First-principles data

Q: What does HSE06 ΔSCF on r2SCAN+rVV10 geometries give for a Si atom (in CH3Cl2Si; bonded to C and 2 Cl, and to Si of the surface) of reacted SiMeCl3 (split into CH3Cl2Si (on Si) and Cl (on Si)) on bare Si(100) slab with p(2×2) dimer buckling (surface coverage 0.85 nm⁻²) (remark: not checked against measurements; other products may be lower)?
A: The core-level Si 2p3/2 binding-energy shift (relative to Si bonded to C and 3 Cl in gaseous SiMeCl3) is -2.53 eV.

Q: What does RPBE ΔSCF on r2SCAN+rVV10 geometries give for a Si atom (in H4NSi3; bonded to H and N, and to O and Ir of the surface) of reacted trisilylamine (split into H4NSi3 (on Ir and O) and 5 × H (on Ir)) on Ir(111)-(2×2) with 0.25 ML of O in fcc sites (surface coverage 0.98 nm⁻²) (remark: not checked against measurements; other products may be lower)?
A: The Si 2p3/2 core-level shift with respect to gaseous SiH3(NSi2H6) (its Si bound to 3 H and N) after addition of the adsorbate-free surface work function is -1.23 eV.

Task: estimate the HSE06 ΔSCF on r2SCAN+rVV10 geometries result for a Si atom (in C2H9N2Si; bonded to N and 2 C, and to O of the surface) of the adsorbed product of the step O-SiMe2(NMe2)* + N2H4 → O-SiMe2(NHNH2)* + HNMe2 (earlier: SiMe2(NMe2)2 binds at O-H and loses NMe2 as HNMe2) on silanol-terminated SiO2 (α-cristobalite, (101) face) with 4.9 single ≡Si–OH sites per nm² (surface coverage 0.61 nm⁻²) (remark: not checked against measurements; the product may have lower forms).
Answer: change in Si 2p3/2 binding energy from that of Si bonded to 2 N and 2 C in bis(dimethylamino)dimethylsilane (BDMADMS) vapour 1.01 eV

Q: What does PBEsol ΔSCF on r2SCAN+rVV10 geometries give for a Si atom (in Cl4Si2; bonded to 2 Cl and Si, and to O of the surface; one of 2 alike) of reacted Si2Cl6 (split into Cl4Si2 (on Hf and O) and 2 × Cl (on Hf)) on bare monoclinic HfO2(-111) (coverage 0.76 per nm²) (remark: not checked against measurements; other products may be lower)?
A: The chemical shift ΔEb of the silicon 2p3/2 binding energy relative to silicon bonded to 3 chlorine atoms and to silicon in Si2Cl6 vapour is -1.18 eV.

Q: What does r2SCAN ΔSCF on r2SCAN+rVV10 geometries give for a Si atom (bonded to O and 3 C) of intact adsorbed SiMe3(OMe) on adsorbate-free Ru(0001) (surface coverage 0.99 nm⁻²) (remark: not checked against measurements; the hole is probably overscreened in this small cell)?
A: The core-level Si 2p3/2 binding-energy shift (relative to Si bonded to O and 3 C in gaseous SiMe3(OMe), after adding the adsorbate-free surface's work function) is 0.09 eV and the final-state (screening) part of the Si 2p3/2 shift (relative to Si bonded to O and 3 C in gaseous SiMe3(OMe), after adding the adsorbate-free surface's work function) is -1.81 eV.

Task: estimate the PBEsol ΔSCF on r2SCAN+rVV10 geometries result for a Si atom (bonded to 2 H, and to Ti of the surface) of intact adsorbed SiH2I2 on bare TiN(100) (coverage 0.86 per nm²) (remark: not checked against measurements; partly dissociated, with a bond stretched by over 18%).
Answer: EB(Si 2p3/2) + Φ(adsorbate-free surface) − EB(Si 2p3/2, Si bonded to 2 H and 2 I in SiH2I2 gas) -5.29 eV

Q: What does RPBE ΔSCF on r2SCAN+rVV10 geometries give for a Si atom (in C3H7ClSi; bonded to C and Cl, and to 2 Co of the surface) of reacted Si(nPr)Cl3 (split into C3H7ClSi (on Co) and 2 × Cl (on Co)) on adsorbate-free Co(0001) (surface coverage 1.19 nm⁻²) (remark: not checked against measurements; other products may be lower)?
A: The core-level Si 2p3/2 binding-energy shift (relative to Si bonded to C and 3 Cl in gaseous Si(nPr)Cl3, after adding the adsorbate-free surface's work function) is -4.04 eV.

Task: estimate the PBEsol ΔSCF on r2SCAN+rVV10 geometries result for a Si atom (bonded to 4 Cl, and to O of the surface) of intact adsorbed SiCl4 on am-Al2O3 with a surface OH concentration of 7.2 per nm² (surface coverage 0.90 nm⁻²) (remark: not checked against measurements; one small patch, and a learned potential made the glass; the surface is metastable, as it has a lower form; a bond of the surface opens).
Answer: silicon 2p3/2 core-electron binding energy shift (ΔCEBE) from Si bonded to 4 Cl in gaseous SiCl4 -1.62 eV

Task: estimate the PBEsol ΔSCF on r2SCAN+rVV10 geometries result for a Si atom (in C8H11O2Si; bonded to 2 O and C, and to N of the surface) of the adsorbed product of the step N-H* + SiPh(OMe)3 → N-SiPh(OMe)2* + MeOH on β-Si3N4 (0001) facet functionalized with NH2 at 6.0/nm² and NH at 6.0/nm² (surface coverage 0.67 nm⁻²) (remark: not checked against measurements; the product may have lower forms).
Answer: core-level Si 2p3/2 binding-energy shift (relative to Si bonded to 3 O and C in gaseous SiPh(OMe)3) -1.46 eV

Task: estimate the r2SCAN ΔSCF on r2SCAN+rVV10 geometries result for a Si atom (bonded to 2 H and 2 Cl) of intact adsorbed SiH2Cl2 on pristine surface of amorphous InGaZnO4 (surface coverage 0.86 nm⁻²) (remark: not checked against measurements; one small patch, and a learned potential made the glass; at best metastable, as a reacted form is lower).
Answer: Si 2p3/2 CLS (reference: Si bonded to 2 H and 2 Cl in SiH2Cl2 gas) 0.10 eV, silicon 2p3/2 binding-energy shift due to initial-state effects, relative to Si bonded to 2 H and 2 Cl in an isolated SiH2Cl2 molecule 1.34 eV and Si 2p3/2 XPS shift, final-state part (ref. Si bonded to 2 H and 2 Cl in SiH2Cl2 gas) -1.24 eV

Q: What does PBEsol ΔSCF on r2SCAN+rVV10 geometries give for a Si atom (bonded to 3 C and Cl) of intact adsorbed SiMe3Cl on clean (10-10) surface of AlN (surface coverage 1.08 nm⁻²) (remark: not checked against measurements; at best metastable, as a reacted form is lower)?
A: The core-level shift (CLS) of Si 2p3/2 relative to the Si atom with 3 C and one Cl as nearest neighbors in the free Me3SiCl molecule is -0.14 eV.

Task: estimate the RPBE ΔSCF on r2SCAN+rVV10 geometries result for a Si atom (bonded to 2 H and 2 I) of intact adsorbed SiH2I2 on Mo(110), with half a layer of O in threefold hollows (2×1) (coverage 0.89 per nm²) (remark: not checked against measurements; at best metastable, as a reacted form is lower).
Answer: EB(Si 2p3/2) + Φ(adsorbate-free surface) − EB(Si 2p3/2, Si bonded to 2 H and 2 I in SiH2I2 gas) -1.65 eV

Q: What does HSE06 ΔSCF on r2SCAN+rVV10 geometries give for a Si atom (in H9NSi3; bonded to 2 H and N, and to O of the surface) of reacted trisilylamine (rearranged) on clean (100) surface of MgO (surface coverage 0.71 nm⁻²) (remark: not checked against measurements; other products may be lower)?
A: The Si 2p3/2 CLS (reference: Si bonded to 3 H and N in SiH3(NSi2H6) gas) is -1.48 eV.

Q: What does HSE06 ΔSCF on r2SCAN+rVV10 geometries give for a Si atom (in C3H9Si; bonded to 3 C, and to O of the surface) of the adsorbed product of the step O-H* + SiMe3(NMe2) → O-SiMe3* + HNMe2 on 4H-SiC(0001) with each outermost Si capped by one OH (surface coverage 1.02 nm⁻²) (remark: not checked against measurements; an idealized termination; the product may have lower forms)?
A: The Si 2p3/2 XPS chemical shift vs. Si bonded to N and 3 C in gas-phase DMATMS is -0.09 eV.

Task: estimate the PBEsol ΔSCF on r2SCAN+rVV10 geometries result for a Si atom (in ClH2Si; bonded to 2 H and Cl, and to 3 Cu of the surface) of the adsorbed product of the step SiH2Cl2 → SiH2Cl* + Cl* on bare Cu(111) (coverage 1.14 per nm²) (remark: not checked against measurements; the product may have lower forms).
Answer: EB(Si 2p3/2) + Φ(adsorbate-free surface) − EB(Si 2p3/2, Si bonded to 2 H and 2 Cl in SiH2Cl2 gas) -3.53 eV

Q: What does r2SCAN ΔSCF on r2SCAN+rVV10 geometries give for a Si atom (in ClH2Si; bonded to 2 H and Cl, and to As of the surface) of reacted SiH2Cl2 (split into ClH2Si (on As) and Cl (on Ga)) on bare GaAs(110) (coverage 0.74 per nm²) (remark: not checked against measurements; other products may be lower)?
A: The Si 2p3/2 CLS (reference: Si bonded to 2 H and 2 Cl in SiH2Cl2 gas) is -2.43 eV, the silicon 2p3/2 binding-energy shift due to initial-state effects, relative to Si bonded to 2 H and 2 Cl in an isolated SiH2Cl2 molecule is -0.02 eV and the Si 2p3/2 XPS shift, final-state part (ref. Si bonded to 2 H and 2 Cl in SiH2Cl2 gas) is -2.41 eV.

Q: What does PBEsol ΔSCF on r2SCAN+rVV10 geometries give for a Si atom (in Cl3Si; bonded to 3 Cl, and to O of the surface) of the adsorbed product of the step O-H* + SiCl4 → O-SiCl3* + HCl on hydroxylated (-111) face of monoclinic-phase ZrO2 bearing 4.5 bridging OH groups per square nanometer (surface coverage 0.75 nm⁻²) (remark: not checked against measurements; the product may have lower forms)?
A: The silicon 2p3/2 core-electron binding energy shift (ΔCEBE) from Si bonded to 4 Cl in gaseous SiCl4 is -2.21 eV.

Q: What does PBEsol ΔSCF on r2SCAN+rVV10 geometries give for a Si atom (in ClSi; bonded to Cl, and to 3 Rh of the surface) of reacted SiCl2 (split into ClSi (on Rh) and Cl (on Rh)) on adsorbate-free Rh(111) (surface coverage 1.01 nm⁻²) (remark: not checked against measurements; other products may be lower)?
A: The XPS chemical shift of Si 2p3/2 vs. Si bonded to 2 Cl in SiCl2(g) (adsorbate-free surface work function added) is -4.20 eV.

Q: What does r2SCAN ΔSCF on r2SCAN+rVV10 geometries give for a Si atom (in C3H9Si; bonded to 3 C, and to Si of the surface) of reacted SiMe3Cl (split into C3H9Si (on Si and Ti) and Cl (on Ti)) on pristine C54 TiSi2(001) (surface coverage 0.64 nm⁻²) (remark: not checked against measurements; the thin slab distorts; the surface is metastable, as it has a lower form; other products may be lower)?
A: The work-function-corrected Si 2p3/2 BE shift (adsorbate-free surface Φ added) relative to Si bonded to 3 C and Cl in gas-phase TMSCl is -3.08 eV, the initial-state part of the Si 2p3/2 shift (relative to Si bonded to 3 C and Cl in gaseous SiMe3Cl, after adding the adsorbate-free surface's work function) is -0.50 eV and the final-state (screening) part of the Si 2p3/2 shift (relative to Si bonded to 3 C and Cl in gaseous SiMe3Cl, after adding the adsorbate-free surface's work function) is -2.58 eV.

Task: estimate the RPBE ΔSCF on r2SCAN+rVV10 geometries result for a Si atom (bonded to 2 Cl, and to 2 Ru of the surface) of intact adsorbed SiCl2 on clean (110) surface of RuAl (surface coverage 1.00 nm⁻²) (remark: not checked against measurements; at best metastable, as a reacted form is lower).
Answer: XPS chemical shift of Si 2p3/2 vs. Si bonded to 2 Cl in SiCl2(g) (adsorbate-free surface work function added) -4.42 eV

Task: estimate the r2SCAN ΔSCF on r2SCAN+rVV10 geometries result for a Si atom (in C3H9Si; bonded to 3 C, and to O of the surface) of the adsorbed product of the step SiMe3(NMe2) → SiMe3* + NMe2* on C-type (bixbyite) In2O3(111) without adsorbates (surface coverage 0.56 nm⁻²) (remark: not checked against measurements; the product may have lower forms).
Answer: Si 2p3/2 XPS chemical shift vs. Si bonded to N and 3 C in gas-phase DMATMS 0.04 eV, initial-state part of the Si 2p3/2 shift (relative to Si bonded to N and 3 C in gaseous SiMe3(NMe2)) 1.03 eV and final-state (screening) part of the Si 2p3/2 shift (relative to Si bonded to N and 3 C in gaseous SiMe3(NMe2)) -0.99 eV

Q: What does r2SCAN ΔSCF on r2SCAN+rVV10 geometries give for a Si atom (bonded to H and 3 C) of intact adsorbed SiHMe3 on clean (110) surface of NiAl (surface coverage 1.08 nm⁻²) (remark: not checked against measurements)?
A: The core-level Si 2p3/2 binding-energy shift (relative to Si bonded to H and 3 C in gaseous SiHMe3, after adding the adsorbate-free surface's work function) is -0.96 eV, the initial-state part of the Si 2p3/2 shift (relative to Si bonded to H and 3 C in gaseous SiHMe3, after adding the adsorbate-free surface's work function) is 1.55 eV and the final-state (screening) part of the Si 2p3/2 shift (relative to Si bonded to H and 3 C in gaseous SiHMe3, after adding the adsorbate-free surface's work function) is -2.51 eV.

Task: estimate the RPBE ΔSCF on r2SCAN+rVV10 geometries result for a Si atom (in H7NSi3; bonded to 2 H and N, and to Si and Ni of the surface) of reacted trisilylamine (split into H7NSi3 (on Ni and Si), H (on Si) and H (on Ni)) on pristine NiSi(010) in the Pnma setting with b as the smallest lattice parameter (surface coverage 0.89 nm⁻²) (remark: not checked against measurements; the thin slab distorts; the surface is metastable, as it has a lower form; other products may be lower).
Answer: Si 2p3/2 core-level shift with respect to gaseous SiH3(NSi2H6) (its Si bound to 3 H and N) after addition of the adsorbate-free surface work function -1.90 eV

Q: What does HSE06 ΔSCF on r2SCAN+rVV10 geometries give for a Si atom (in C3H9Si; bonded to 3 C, and to S of the surface) of the adsorbed product of the step S-H* + SiMe3(NMe2) → S-SiMe3* + HNMe2 on zinc-blende ZnS(110), with one H2S for each top Zn, a third of them split into SH and H (surface coverage 0.82 nm⁻²) (remark: not checked against measurements; the surface is metastable, as it has a lower form; the product may have lower forms)?
A: The Si 2p3/2 XPS chemical shift vs. Si bonded to N and 3 C in gas-phase DMATMS is 0.06 eV.